Compound  System  Method  Remark  Optical permittivity along a  Optical permittivity along b  Optical permittivity along c
a (111) superlattice of perovskite BaTiO3 and BaZrO3  2 and 2 cation planes in turn, stress-free, space group P1, pseudocubic axes a ≤ b ≤ c  DFT (PBEsol)  the same calculation in PBEsol on the r2SCAN+rVV10 structure missed its lab check  5.67  5.60  5.59
rock-salt MgO with 2 Ga for Mg and 1 Mg vacancy in 16 formula units  lowest arrangement found, stress-free, space group I4/mmm, pseudocubic axes a ≤ b ≤ c  DFT (PBEsol)  the same calculation in PBEsol on the r2SCAN+rVV10 structure missed its lab check  3.31  3.31  3.37